Q: What does WC give for the (010) surface of Mg4La2PtPd in Amm2 (8.5 Å film)?
A: The density of states within about 0.2 eV of the Fermi energy is 0.773 states/eV per atom.

Task: estimate the vdW-DF-cx result for the (10-11) surface of Ag2Cu3 in R-3m (4.7 Å film).
Answer: density of states within about 0.2 eV of the Fermi energy 0.260 states/eV per atom

Q: What does optB88-vdW give for ordered LaGa0.8Al0.2 in P4/mmm?
A: The density of states within about 0.2 eV of the Fermi energy is 0.561 states/eV per atom.

Q: What does r²SCAN give for the (101) surface of TiAu2 in I4/mmm (9.5 Å film)?
A: The density of states within about 0.2 eV of the Fermi energy is 0.656 states/eV per atom, the spin polarization ratio near the Fermi energy is 12.75 % and the maximum atom-resolved spin moment is 0.754 μ_B.

Q: What does AM05 give for the Mg2Pd3Sn (11-20) surface in P-3m1 (thickness t = 11.3 Å)?
A: The density of states within about 0.2 eV of the Fermi energy is 0.398 states/eV per atom.

Task: estimate the DFT-LDA result for the AgSb3 (10-10) surface in R-3m (thickness t = 12.1 Å).
Answer: density of states within about 0.2 eV of the Fermi energy 0.340 states/eV per atom

Q: What does r2SCAN-L give for the (100) surface of Ag2GaAl6 in C2/m (12.7 Å film)?
A: The density of states within about 0.2 eV of the Fermi energy is 0.442 states/eV per atom.

Task: estimate the HSEsol result for a (11-20) film of ZrAuGa (about 9 Å thick).
Answer: density of states within about 0.2 eV of the Fermi energy 0.535 states/eV per atom

Q: What does HSE give for the Li2BaMg2Si2 (10-10) surface in R-3m (thickness t = 6.5 Å)?
A: The density of states within about 0.2 eV of the Fermi energy is 0.305 states/eV per atom.

Task: estimate the MS1 result for IrCo2Cu2Al5 in C2/m.
Answer: density of states within about 0.2 eV of the Fermi energy 0.441 states/eV per atom

Task: estimate the DFT-LDA result for the (100) surface of BaIn4Bi2 in P42/mnm (9.1 Å film) (remark: doubtful).
Answer: density of states within about 0.2 eV of the Fermi energy 0.356 states/eV per atom

Task: estimate the r²SCAN result for the CuAuSn (100) surface in I4/mmm (thickness t = 4.1 Å) (remark: doubtful).
Answer: density of states within about 0.2 eV of the Fermi energy 0.363 states/eV per atom